First-principles data

TlZnF6 (space group P-1) by r2SCAN+D3(BJ) -> lowest q = 0 optical phonon frequency ν_opt (minus sign if imaginary) 120.4 cm^-1
TiAl2MgO6 (space group R3), uniaxial strain ∥ [0001]: -3.6%, transverse dimensions constant by HSE06 -> lowest q = 0 optical phonon frequency ν_opt (minus sign if imaginary) 268.9 cm^-1
Ga3PAs2 (space group P3m1) by r2SCAN -> lowest q = 0 optical phonon frequency ν_opt (minus sign if imaginary) 60.70 cm^-1, directionally averaged lattice thermal conductivity κ_L at 300 K 36.89 W/(m K), basal-plane (⊥ c) lattice thermal conductivity at T = 300 K 38.58 W/(m K), lattice thermal conductivity in the c direction at 300 K 33.52 W/(m K), κ_l,avg (300 K, no isotope scattering) 37.81 W/(m K)
Heusler SnCuRh2 (space group Fm-3m) by HSE06 -> lowest q = 0 optical phonon frequency ν_opt (minus sign if imaginary) 180.4 cm^-1
AgIr2La2 (space group Immm) by PET-OMat-S (machine-learned potential) -> lowest q = 0 optical phonon frequency ν_opt (minus sign if imaginary) 54.89 cm^-1
Al4InN4Sb (space group R3m) by r2SCAN -> lowest q = 0 optical phonon frequency ν_opt (minus sign if imaginary) 32.23 cm^-1
HfGeO4 (space group P21212) by PET-OMat-S (machine-learned potential) -> lowest q = 0 optical phonon frequency ν_opt (minus sign if imaginary) 104.0 cm^-1, directionally averaged lattice thermal conductivity κ_L at 300 K 5.410 W/(m K), κ_l,avg (300 K, no isotope scattering) 5.441 W/(m K)
InGaSb2 (space group P3m1) by PET-OMAD-S (machine-learned potential) -> lowest q = 0 optical phonon frequency ν_opt (minus sign if imaginary) 33.65 cm^-1, directionally averaged lattice thermal conductivity κ_L at 300 K 8.707 W/(m K), basal-plane (⊥ c) lattice thermal conductivity at T = 300 K 8.832 W/(m K), lattice thermal conductivity in the c direction at 300 K 8.458 W/(m K), κ_l,avg (300 K, no isotope scattering) 8.777 W/(m K) [experiment: Ga0.5In0.5Sb (alloy, F-43m): thermal conductivity 0.053 W/(cm K) (polycrystal, 300 K)]